Calculations on RuSi<sub>2</sub> [Fm-3m] with DFT (PBEsol) yield a DOS near E<sub>F</sub> (about ±0.2 eV) of 0.747 states/eV per atom and an average Fermi velocity of 5.574 10⁵ m/s.